Computed values

When K4Cu4OCl10 (C2/c) is calculated with r2SCAN meta-GGA, the bulk elastic modulus is 17 GPa.